We ran rev-vdW-DF2 on Cu2NbVO6 in R3 (under uniaxial strain of -4.5% in the [0001] direction, other dimensions fixed) (remark: doubtful) and found that its electron effective mass is 1.97 m_e.

We ran r2SCAN on CuMnO2 in P-1 (+0.5% strain applied along the [100] axis) and found that its maximum first-shell bond length around copper is 1.831 angstrom and its strain averaged over the two transverse directions is -0.130 %.